## barium calcium cadmium phosphide BaCaCdP2 [Cmc2_1, #36]
PET-OMat-S (machine-learned potential) results
remark: without LO-TO splitting
highest optical phonon frequency at Γ: 260 cm^-1

## IrAgCu2Al4 [P3m1]
GGA-PBEsol results
ΔH_f: -0.36 eV per atom

## lead bismuth hafnium oxide PbBi2HfO6 [R3, #146], in the CaBi2HfO6 lattice
r2SCAN meta-GGA results
Voigt–Reuss–Hill shear modulus: 12.85 GPa
VRH Young's modulus: 37.01 GPa
elastic stiffness constant C11: 197.5 GPa
elastic stiffness constant C12: 187.7 GPa
elastic stiffness constant C13: 81.12 GPa

## lanthanum yttrium gallium oxide La3Y2GaO9 [P3m1, #156]
BEEF-vdW results
remark: doubtful
orientationally averaged effective hole mass (harmonic average): 7.473 m0